Q: What does PBEsol give for TiSn3S4Se4 (C2/m)?
A: The N(E) within ~0.4 eV of EF is 0.318 states/eV per atom.

Q: What does rev-vdW-DF2 give for Ge₃Sn (R3m)?
A: The average volume per atom is 27.3 Å³ per atom.

Task: estimate the SevenNet-0 (machine-learned potential) result for BaHf₂O₆Sr (P4/mmm).
Answer: formation energy -3.41 eV per atom

Task: estimate the rSCAN result for Ni (Im-3m).
Answer: N(E) within ~0.2 eV of EF 1.341 states/eV per atom, mean magnitude of the group velocity on the Fermi surface 3.178 10⁵ m/s, spin polarization P close to the Fermi level -78.62 % and maximum spin magnetic moment on a single atom 0.659 μB
Experiment gives Ni (fcc, Fm-3m) an ordered moment of 0.6 μB (for Ni, 0 K, neutron diffraction).